First-principles data

GGA-PBEsol gives trigonal ordered MnS0.5Se0.5 (No. 156) (remark: not the ground state) a volume of 22.9 A^3/atom.